| Compound | Space group | System | Method | Density of states N(E) averaged over approximately E_F ± 0.4 eV [states/eV per atom] |
|---|---|---|---|---|
| Ti2CuAl | P3m1 | neutral Al vacancy (next to 6 Al, 3 Cu and 3 Ti), 32-atom cell | DFT-r2SCAN | 0.912 |
| Y₂HfP₃ | P3̄m1, trigonal | neutral He interstitial, calculated in a cell of 24 atoms | AM05 | 0.252 |